DFT results

With DFT-PBEsol, we obtain for the (100) In2Te surface (space group No. 12) (12.5 Å film) a mean nearest-neighbor separation of 3.042 Å, an extent of the slab's atomic coordinates along the surface normal of 11.14 Å and a separation of the closest pair of atoms of 2.919 Å. With DFT-PBEsol, we obtain for a (010) film of Ag3O4 (about 9 Å thick, with N for the outermost O) a mean nearest-neighbor separation of 1.997 Å, a thickness excluding van der Waals radii of 7.689 Å and a distance from a substituent to the closest unsubstituted atom of the slab of 1.966 Å. With r2SCAN+D3(BJ), we obtain for a sheet of BaBi2O4 (space group No. 12) (1 layer) a mean nearest-neighbor separation of 2.146 Å, a thickness excluding van der Waals radii of 7.070 Å, a lattice parameter a of 4.419 Å and a b of 6.094 Å. With DFT-r2SCAN, we obtain for the (11-20) surface of Ru6Pt (space group R-3m) (6.7 Å film) a mean nearest-neighbor separation of 2.543 Å, an extent of the slab's atomic coordinates along the surface normal of 5.406 Å and a separation of the closest pair of atoms of 2.511 Å. With DFT-PBEsol, we obtain for a (100) film of Ge2Pd7Sc (about 8 Å thick (on the ordered crystal's own axes), with Pt for the outermost Pd) a mean nearest-neighbor separation of 2.520 Å, a thickness excluding van der Waals radii of 6.402 Å and a distance from a substituent to the closest unsubstituted atom of the slab of 2.457 Å. Calculations on a (10-11) film of Pd7Ag2 (about 11 Å thick ({311} on the underlying cubic axes), with Li for the outermost Ag) with DFT-PBEsol yield a mean nearest-neighbor separation of 2.678 Å, a thickness excluding van der Waals radii of 9.411 Å and a distance from a substituent to the closest unsubstituted atom of the slab of 2.727 Å. Calculations on the (11-20) Co2IrPt surface (space group No. 166) (5.3 Å film) with DFT-r2SCAN yield a mean nearest-neighbor separation of 2.495 Å, an extent of the slab's atomic coordinates along the surface normal of 4.026 Å and a separation of the closest pair of atoms of 2.459 Å. With DFT-PBEsol, we obtain for the (11-20) Ag5PdSn2 surface (space group No. 156) (4.6 Å film) a mean nearest-neighbor separation of 2.720 Å, an extent of the slab's atomic coordinates along the surface normal of 3.636 Å and a separation of the closest pair of atoms of 2.620 Å.